Computed values

Compound	Case	Functional	Remark	Quadrupole coupling C_Q of ¹⁷O [MHz]
InGaZnO4 (amorphous)	O atom (bonded to 3 In and 1 Zn; 3.09 Å from the defect) at an O vacancy holding two H (charge 0; as two H on metals; the missing O was bonded to 1 In, 1 Ga and 1 Zn; nearest metals Ga at 1.8 Å, Zn at 2.2 Å, In at 2.3 Å, Zn at 2.8 Å and Ga at 3.6 Å)	HSE06 on r²SCAN geometries	such values missed their lab check; a learned potential made the glass; includes a lasting rearrangement of the glass	-3.70